DFT results

With r²SCAN, we obtain for Si31P in I-43m a density of 2.34 g/cc, a signed distance to the hull of all other phases (positive above) of 21 meV per atom, a cohesive energy of 4.62 eV atom⁻¹ and a DOS(E_F) of 0.16 per eV per atom.
With r²SCAN, we obtain for Ca15PdS16 in I4/mmm (spin-paired calculation) a density of 2.78 g/cc and a cohesive energy of 4.86 eV atom⁻¹.
With r²SCAN, we obtain for ScAu2In in Fm-3m a density of 12.02 g/cc, a signed distance to the hull of all other phases (positive above) of 17 meV per atom, a cohesive energy of 4.00 eV atom⁻¹ and a DOS(E_F) of 0.43 per eV per atom.
Calculations on B1 calcium sulfide with r²SCAN yield a density of 2.59 g/cc, a signed distance to the hull of all other phases (positive above) of -399 meV per atom and a cohesive energy of 4.98 eV atom⁻¹. Experiment gives it a density of 2.58 g/cm³ (oldhamite, specific gravity) and a cohesive energy of 4.81 eV per atom (six-coordinate structure).